Simulation summary

HISS + transition-state theory with a kT/h prefactor gives a near-interface Si dangling-bond defect backed by one N and two C at nitrided SiO₂ on 4H-SiC(112̄0) (0.6 Å into the 4H-SiC from interface 1, total charge +1, reaction: Si-H + H on an anion → bare Si + H2) (remark: one path at one site in one model; the same calculation in HSE06 missed its lab check) a log10 of the zero-point-corrected forward rate per second (at 125 °C) of -14.3, a log10 of the zero-point-corrected forward rate per second (at 400 °C) of -2.9, a log10 of the zero-point-corrected reverse rate per second (at 125 °C) of 6.6 and a log10 of the zero-point-corrected reverse rate per second (at 400 °C) of 9.4.

HISS + transition-state theory with a kT/h prefactor predicts that a near-interface N dangling bond back-bonded to three Ga for Si₃N₄ on polar GaN faces (0.8 Å into the GaN from interface 2, the N face, (000-1), of GaN against Si3N4, total charge 0, reaction: N• + H2 → N-H + H) (remark: one path at one site in one model; the released atom ends up bonded, not free; the reactants have a lower arrangement; not checked against measurements) has a log10 of the zero-point-corrected forward rate per second (at 125 °C) of 9.8 and a log10 of the zero-point-corrected forward rate per second (at 400 °C) of 11.3.

HSE06 + transition-state theory with a kT/h prefactor predicts that a regular Si-N bond near the interface of nitrided SiO2 on Si(001) (1.5 Å into the amorphous SiO2 from interface 1, total charge 0, reaction: Si-N + H2 → Si-H + H-N) (remark: one path at one site in one model; may include a change elsewhere in the stack; the reactants have a lower arrangement; not checked against measurements) has a log10 of the zero-point-corrected forward rate per second (at 125 °C) of -12.2 and a log10 of the zero-point-corrected forward rate per second (at 400 °C) of -1.7.

LC-ωPBE + transition-state theory with a kT/h prefactor gives a Ge dangling bond bonded to two Si atoms and one Ge atom near the interface between SiO₂ and fully relaxed Si₀.₅Ge₀.₅(001) (0.9 Å into the Si0.5Ge0.5 from interface 1, total charge 0, reaction: Ge• + H2 → Ge-H + H) (remark: one path at one site in one model; the released atom ends up bonded, not free; the same calculation in HSE06 missed its lab check) a log10 of the zero-point-corrected forward rate per second (at 125 °C) of -2.1, a log10 of the zero-point-corrected forward rate per second (at 400 °C) of 4.3, a log10 of the zero-point-corrected reverse rate per second (at 125 °C) of -0.5 and a log10 of the zero-point-corrected reverse rate per second (at 400 °C) of 5.2.

r²SCAN + transition-state theory with a kT/h prefactor gives a regular O atom near the interface of amorphous Al2O3 on amorphous InGaZnO4 (0.6 Å into the amorphous Al2O3 from interface 1, total charge +1, reaction: O-H → H on another O, sought towards the channel's middle) (remark: one path at one site in one model; not checked against measurements) a log10 of the zero-point-corrected forward rate per second (at 125 °C) of 8.6, a log10 of the zero-point-corrected forward rate per second (at 400 °C) of 10.6, a log10 of the zero-point-corrected reverse rate per second (at 125 °C) of -6.2 and a log10 of the zero-point-corrected reverse rate per second (at 400 °C) of 1.8.

RPBE + transition-state theory with a kT/h prefactor gives an O vacancy near the interface of amorphous SiO2 on amorphous InGaZnO4 (5.9 Å into the amorphous SiO2 from interface 2, total charge 0, reaction: Si-Si + H2 → Si-H + H-Si) (remark: one path at one site in one model; may include a change elsewhere in the stack; not checked against measurements) a log10 of the zero-point-corrected forward rate per second (at 125 °C) of -21.0, a log10 of the zero-point-corrected forward rate per second (at 400 °C) of -6.9, a log10 of the zero-point-corrected reverse rate per second (at 125 °C) of -8.5 and a log10 of the zero-point-corrected reverse rate per second (at 400 °C) of 0.5.

RPBE + transition-state theory with a kT/h prefactor gives a Si dangling bond (backed by two N and one O) near the interface of Si2N2O on Si(001) (3.4 Å into the amorphous Si2N2O from interface 2, total charge 0, reaction: Si-F + H2O → Si-OH + HF) (remark: one path at one site in one model; no saddle lies above both ends; not checked against measurements) a log10 of the zero-point-corrected forward rate per second (at 125 °C) of -5.2 and a log10 of the zero-point-corrected forward rate per second (at 400 °C) of 2.4.

r²SCAN+rVV10 + transition-state theory with a kT/h prefactor predicts that regular Hf–O bond near the interface between amorphous In₂O₃ and amorphous HfO₂ on top of it (1.5 Å into the amorphous HfO2 from interface 2, total charge 0, reaction: Hf-O + H2O → Hf-OH + H-O) (remark: one path at one site in one model; the bonds that change differ from those named; not checked against measurements) has a log10 of the zero-point-corrected forward rate per second (at 125 °C) of 3.5, a log10 of the zero-point-corrected forward rate per second (at 400 °C) of 7.5, a log10 of the zero-point-corrected reverse rate per second (at 125 °C) of 8.5 and a log10 of the zero-point-corrected reverse rate per second (at 400 °C) of 10.6.

r²SCAN + transition-state theory with a kT/h prefactor predicts that a Si dangling bond (backed by two Si and one O) near the interface of HfO2/SiO2 on Si(001) (0.5 Å into the Si from interface 4, the lower (001) face of Si against SiO2, total charge 0, reaction: Si-H + H′2 → Si-H′ + HH′) (remark: one path at one site in one model; the reactants have a lower arrangement; the same calculation in HSE06 missed its lab check) has a log10 of the zero-point-corrected forward rate per second (at 125 °C) of -6.8 and a log10 of the zero-point-corrected forward rate per second (at 400 °C) of 1.5.

r²SCAN+rVV10 + transition-state theory with a kT/h prefactor gives oxygen vacancy near the a-HfO₂/a-In₃GaZn₂O₈ interface (1.2 Å into the amorphous In3GaZn2O8 from interface 1, total charge 0, reaction: the O vacancy + H2 → 2 H on its cations) (remark: one path at one site in one model; not checked against measurements) a log10 of the zero-point-corrected forward rate per second (at 125 °C) of -1.6, a log10 of the zero-point-corrected forward rate per second (at 400 °C) of 4.5, a log10 of the zero-point-corrected reverse rate per second (at 125 °C) of -6.8 and a log10 of the zero-point-corrected reverse rate per second (at 400 °C) of 1.5.

HISS + transition-state theory with a kT/h prefactor gives a threefold-coordinated Ge atom with one dangling bond and three Ge neighbours, near the interface between GeO₂ and Ge(001) (1.5 Å into the Ge from interface 2, total charge +1, reaction: Ge-H + H in a bond of the channel → bare Ge + H2) (remark: one path at one site in one model; the reactants have a lower arrangement; not checked against measurements) a log10 of the zero-point-corrected forward rate per second (at 125 °C) of 2.2 and a log10 of the zero-point-corrected forward rate per second (at 400 °C) of 6.8.

HISS + transition-state theory with a kT/h prefactor gives a Si dangling bond (backed by two Si and one Ge, a model of the Pb1 centre) near the interface of SiO2 on Si0.75Ge0.25(001) strained to Si (1.0 Å into the Si0.75Ge0.25 from interface 1, total charge +1, reaction: Si-H + H in a bond of the channel → bare Si + H2) (remark: one path at one site in one model; the H2 is bound to the site; the reactants have a lower arrangement; the same calculation in HSE06 missed its lab check) a log10 of the zero-point-corrected forward rate per second (at 125 °C) of 3.7 and a log10 of the zero-point-corrected forward rate per second (at 400 °C) of 7.7.

HISS + transition-state theory with a kT/h prefactor gives oxygen vacancy near the a-HfO₂/a-InGa₃Zn₂O₈ interface (2.6 Å into the amorphous InGa3Zn2O8 from interface 2, total charge +1, reaction: H in the O vacancy → the vacancy + H on a nearby anion) (remark: one path at one site in one model; not checked against measurements) a log10 of the zero-point-corrected forward rate per second (at 125 °C) of -8.1 and a log10 of the zero-point-corrected forward rate per second (at 400 °C) of 0.7.

HISS + transition-state theory with a kT/h prefactor predicts that Al₂O₃/Al₀.₂₅Ga₀.₇₅N(0001) interface with a nearby oxygen vacancy (1.1 Å into the amorphous Al2O3 from interface 1, the Ga face, (0001), of Al0.25Ga0.75N against Al2O3, total charge +1, reaction: H in the O vacancy → the vacancy + H on a nearby anion) (remark: one path at one site in one model; no saddle lies above both ends; not checked against measurements) has a log10 of the zero-point-corrected forward rate per second (at 125 °C) of -19.4 and a log10 of the zero-point-corrected forward rate per second (at 400 °C) of -5.9.

RPBE + transition-state theory with a kT/h prefactor gives an O vacancy near the interface of amorphous Al2O3 on bixbyite In2O3(001) (2.4 Å into the bixbyite In2O3 from interface 1, total charge 0, reaction: the O vacancy + H2 → 2 H on its cations) (remark: one path at one site in one model; not checked against measurements) a log10 of the zero-point-corrected forward rate per second (at 125 °C) of 8.9 and a log10 of the zero-point-corrected forward rate per second (at 400 °C) of 10.8.

r²SCAN + transition-state theory with a kT/h prefactor gives oxygen vacancy near the a-HfO₂/a-InGaZnO₄ interface (2.0 Å into the amorphous InGaZnO4 from interface 2, total charge +1, reaction: H in the O vacancy → the vacancy + H on a nearby anion) (remark: one path at one site in one model; the reactants have a lower arrangement; not checked against measurements) a log10 of the zero-point-corrected forward rate per second (at 125 °C) of -0.9 and a log10 of the zero-point-corrected forward rate per second (at 400 °C) of 5.0.

r²SCAN + transition-state theory with a kT/h prefactor gives an O vacancy near the interface of SiO2 on relaxed Si0.25Ge0.75(001) (0.1 Å into the Si0.25Ge0.75 from interface 1, total charge 0, reaction: Si-Si + H2O → Si-OH + H-Si) (remark: one path at one site in one model; not checked against measurements) a log10 of the zero-point-corrected forward rate per second (at 125 °C) of -11.2, a log10 of the zero-point-corrected forward rate per second (at 400 °C) of -1.1, a log10 of the zero-point-corrected reverse rate per second (at 125 °C) of -9.2 and a log10 of the zero-point-corrected reverse rate per second (at 400 °C) of 0.1.

LC-ωPBE + transition-state theory with a kT/h prefactor gives a near-interface Ga dangling bond with three N back-bonds at SiO₂ on both polar faces of GaN (0.7 Å into the GaN from interface 1, the Ga face, (0001), of GaN against SiO2, total charge 0, reaction: Ga• + H2 → Ga-H + H) (remark: one path at one site in one model; the released atom ends up bonded, not free; an end point may not be fully relaxed; not checked against measurements) a log10 of the zero-point-corrected forward rate per second (at 125 °C) of 2.8, a log10 of the zero-point-corrected forward rate per second (at 400 °C) of 7.2, a log10 of the zero-point-corrected reverse rate per second (at 125 °C) of 8.7 and a log10 of the zero-point-corrected reverse rate per second (at 400 °C) of 10.6.

r²SCAN+rVV10 + transition-state theory with a kT/h prefactor predicts that the •Si≡C3 defect near the Al₂O₃/4H-SiC(0001) interface (0.8 Å into the 4H-SiC from interface 1, the Si face, (0001), of 4H-SiC against Al2O3, total charge 0, reaction: Si• + H2O → Si-OH + H) (remark: one path at one site in one model; an end point may not be fully relaxed; more than one step, with one saddle converged; not checked against measurements) has a log10 of the zero-point-corrected forward rate per second (at 125 °C) of 9.9 and a log10 of the zero-point-corrected forward rate per second (at 400 °C) of 11.4.

HISS + transition-state theory with a kT/h prefactor gives regular In–O bond near the interface between amorphous InGaZn₄O₇ and amorphous HfO₂ on top of it (0.7 Å into the amorphous InGaZn4O7 from interface 2, total charge 0, reaction: among the atoms of In-O + H2O, a step that breaks Zn-O, O-Hf, Hf-O, Hf-O and O-H and forms In-O, Zn-O, Hf-O and O-H) (remark: one path at one site in one model; a more direct path may be much lower; not checked against measurements) a log10 of the zero-point-corrected forward rate per second (at 125 °C) of 5.7, a log10 of the zero-point-corrected forward rate per second (at 400 °C) of 8.9, a log10 of the zero-point-corrected reverse rate per second (at 125 °C) of 7.8 and a log10 of the zero-point-corrected reverse rate per second (at 400 °C) of 10.1.

r²SCAN + transition-state theory with a kT/h prefactor predicts that a Si dangling bond (back-bonded to two Ge and one O) near the HfO₂/SiO₂/Si₀.₇₅Ge₀.₂₅(001) interface with Si₀.₇₅Ge₀.₂₅ strained to Si (0.4 Å into the Si0.75Ge0.25 from interface 4, the lower (001) face of Si0.75Ge0.25 against SiO2, total charge 0, reaction: Si• + H2 → Si-H + H) (remark: one path at one site in one model; the released atom ends up bonded, not free; the same calculation in HSE06 missed its lab check) has a log10 of the zero-point-corrected forward rate per second (at 125 °C) of 2.3 and a log10 of the zero-point-corrected forward rate per second (at 400 °C) of 6.9.

HISS + transition-state theory with a kT/h prefactor predicts that oxygen vacancy near the a-Al₂O₃/a-InGa₃Zn₂O₈ interface (1.7 Å into the amorphous InGa3Zn2O8 from interface 2, total charge +1, reaction: H in the O vacancy → the vacancy + H on a nearby anion) (remark: one path at one site in one model; an end point may not be fully relaxed; not checked against measurements) has a log10 of the zero-point-corrected forward rate per second (at 125 °C) of -10.7 and a log10 of the zero-point-corrected forward rate per second (at 400 °C) of -0.8.

RPBE + transition-state theory with a kT/h prefactor gives Ge dangling bond back-bonded to two Ge and one O near the Al₂O₃/Ge(001) interface (0.3 Å into the Ge from interface 2, the lower (001) face of Ge against Al2O3, total charge 0, reaction: Ge-H → bare Ge + H in a nearby bond) (remark: one path at one site in one model; not checked against measurements) a log10 of the zero-point-corrected forward rate per second (at 125 °C) of -4.4, a log10 of the zero-point-corrected forward rate per second (at 400 °C) of 2.9, a log10 of the zero-point-corrected reverse rate per second (at 125 °C) of 9.0 and a log10 of the zero-point-corrected reverse rate per second (at 400 °C) of 10.9.

r²SCAN+rVV10 + transition-state theory with a kT/h prefactor predicts that a regular In-O bond near the interface of amorphous Al2O3 on amorphous In3GaZn2O8 (3.3 Å into the amorphous In3GaZn2O8 from interface 2, total charge 0, reaction: In-O + H2O → In-OH + H-O) (remark: one path at one site in one model; an end point may not be fully relaxed; not checked against measurements) has a log10 of the zero-point-corrected forward rate per second (at 125 °C) of 10.3, a log10 of the zero-point-corrected forward rate per second (at 400 °C) of 11.6, a log10 of the zero-point-corrected reverse rate per second (at 125 °C) of 5.8 and a log10 of the zero-point-corrected reverse rate per second (at 400 °C) of 8.9.

HISS + transition-state theory with a kT/h prefactor gives near-interface O vacancy in Al₂O₃/Si(001) (0.2 Å into the amorphous Al2O3 from interface 1, the upper (001) face of Si against Al2O3, total charge +1, reaction: H in the O vacancy → the vacancy + H on a nearby anion) (remark: one path at one site in one model; more than one step, with one saddle converged; not checked against measurements) a log10 of the zero-point-corrected forward rate per second (at 125 °C) of -13.8, a log10 of the zero-point-corrected forward rate per second (at 400 °C) of -2.7, a log10 of the zero-point-corrected reverse rate per second (at 125 °C) of -12.1 and a log10 of the zero-point-corrected reverse rate per second (at 400 °C) of -1.7.

r²SCAN + transition-state theory with a kT/h prefactor predicts that near-interface V_O, monoclinic HfO₂(001) on amorphous SiO₂ (0.8 Å into the monoclinic HfO2 from interface 2, total charge +1, reaction: H in the O vacancy → the vacancy + H on a nearby anion) (remark: one path at one site in one model; not checked against measurements) has a log10 of the zero-point-corrected forward rate per second (at 125 °C) of -16.4 and a log10 of the zero-point-corrected forward rate per second (at 400 °C) of -4.2.